{"formula": "RbVF3", "sg": "Pm-3m", "case": "bands: r2scan", "xc": "DFT (r2SCAN)", "W (frontier d-orbital bandwidth) [eV]": 1.07, "t_max (frontier d bands) [eV]": 0.126, "frontier d-level spread [eV]": 0.00}
{"formula": "K3AuSn4", "sg": "Pmmn", "xc": "hybrid DFT (HSE06)", "calculated VBM–CBM gap [eV]": 0.80}
{"formula": "Bi2TeO6", "sg": "Cmce", "xc": "DFT (r2SCAN)", "ΔE_f [eV atom⁻¹]": -1.25}
{"formula": "FeMoF6", "sg": "R-3", "xc": "r²SCAN+U", "V/N [A^3/atom]": 13.2}